When the (001) surface of altaite (lead telluride) (film thickness 16.1 Å) is calculated with GGA-PBEsol, the electron affinity χ is 3.84 eV. When PbTe (Fm-3m) is measured, the electron affinity is 4.6 eV.

When the (111) surface of diamond cubic Si [Fd-3m] (9.4 Å film, hydrogen-capped) is calculated with DFT-LDA, the electron affinity χ is 3.90 eV.

We ran HSE on the (110) surface of NaCl-type cadmium sulfide (film thickness 9.5 Å) and found that its electron affinity χ is 4.95 eV. As measured, CdS (P63mc) has an electron affinity of 4.5 eV.

We ran DFT-LDA on a two-dimensional structure of Sb₂Se₂Te [No. 160] (layer number N = 1) (remark: doubtful) and found that its electron affinity χ is 4.75 eV.

We ran DFT-LDA on a two-dimensional structure of Hg₃AsSe₄I [No. 186] (layer count 2) (remark: doubtful) and found that its electron affinity χ is 4.39 eV.

When N incorporated on the S sublattice (NS) in a sheet of MoSSe (at an equibiaxial in-plane strain of +1%, 1 of every 12 replaced) is calculated with HSE (remark: doubtful), the electron affinity χ is 4.74 eV.

We ran GGA-PBEsol on the (001) surface of rock-salt SrS [Fm-3m] (8.9 Å film) and found that its electron affinity χ is 2.17 eV.

We ran r²SCAN on the (11-20) surface of BaNa₂S₂ [No. 164] (film thickness 13.6 Å) and found that its electron affinity χ is 1.52 eV.

We ran GGA-PBEsol on the (010) surface of SnSiO4 [Cmmm] (9.7 Å film) and found that its electron affinity χ is 5.66 eV.

When a sheet of P is calculated with DFT-LDA, the electron affinity χ is 4.61 eV.

We ran LAK on a sheet of Sn2SSe3 [P21/m] (1 layer) and found that its electron affinity χ is 5.02 eV.

When Au incorporated on the Hg sublattice (AuHg) in a sheet of HgSO₄ (mercuric sulfate) (1 in every 4 substituted) is calculated with HSE06@PBE, the electron affinity χ is 6.15 eV.

When the (100) surface of Zr4CAs4 [I4/mmm] (9.3 Å film) is calculated with GGA-PBE, the electron affinity χ is 4.22 eV.

When the (010) surface of ZnGeN₂ (zinc germanium nitride) [No. 14] (film thickness 15.9 Å) is calculated with HSE06@PBE, the electron affinity χ is 3.91 eV.

When a two-dimensional structure of HfZrSnSe₂S₄ is calculated with HSEsol (remark: doubtful), the electron affinity χ is 5.25 eV.

We ran r2SCANh on the (110) surface of Mg3ZnO4 [P4/mmm] (10.6 Å film) and found that its electron affinity χ is 1.57 eV.

We ran HSE06@PBE on the (11-20) surface of KBiO3 [R-3c] (6.0 Å film) and found that its electron affinity χ is 5.81 eV.

When the (110) surface of HfZrO4 [I41/a] (3.6 Å film) is calculated with vdW-DF-C09, the electron affinity χ is 2.49 eV.

When the (111) surface of cubic Ag2O [Pn-3m] (11.1 Å film) is calculated with HSE, the electron affinity χ is 4.43 eV.

We ran HSE06@PBE on the (001) surface of ordered K₀.₈Na₀.₂Cl [No. 87] (film thickness 6.1 Å) and found that its electron affinity χ is 1.09 eV.

When the (10-10) surface of wurtzite AlAs [P63mc] (6.9 Å film) is calculated with PBE+D3(BJ), the electron affinity χ is 3.67 eV. Experimentally, AlAs (F-43m) has an electron affinity of 3.5 eV (approximate value).

We ran HSE06@PBE on the (110) surface of rutile zinc fluoride [No. 136] (film thickness 13.3 Å) and found that its electron affinity χ is 4.72 eV.

When a sheet of WSSe is calculated with GGA-PBE (remark: doubtful), the electron affinity χ is 3.21 eV.

When the (111) surface of vacancy-ordered double perovskite Cs2SnBr6 [Fm-3m] (18.7 Å film) is calculated with GGA-PBEsol, the electron affinity χ is 4.81 eV.

We ran LAK on the (110) surface of zincblende mercury sulfide (film thickness 10.4 Å) and found that its electron affinity χ is 4.95 eV.

We ran B3LYP on the (001) surface of alpha-cristobalite-like carbon dioxide (film thickness 16.9 Å) and found that its electron affinity χ is 2.76 eV.

We ran r2SCAN+rVV10 on the (11-20) surface of InGaAlAs₃ [No. 156] (film thickness 6.2 Å) and found that its electron affinity χ is 4.79 eV.

We ran GGA-PBE on the (11-20) surface of GaBNP [No. 160] (film thickness 9.6 Å) and found that its electron affinity χ is 4.17 eV.

When a (110) film of HgTe (about 7 Å thick, with S for the outermost Te) is calculated with HSE06@PBE, the electron affinity χ is 5.25 eV.

We ran LAK on a (11-20)-cut slab of ordered Sc₀.₅Al₀.₅N (around 8 Å thick, {110} surface in the parent cubic setting, substitutional In on the outermost Al sites) and found that its electron affinity χ is 3.30 eV.

We ran WC on the (11-20) surface of Pb₄SnSe₄Te [No. 160] (film thickness 4.3 Å) and found that its electron affinity χ is 3.28 eV.

We ran rVV10 on a two-dimensional structure of ScSbSeTe₂ [No. 160] (layer count 2) (remark: doubtful) and found that its electron affinity χ is 4.26 eV.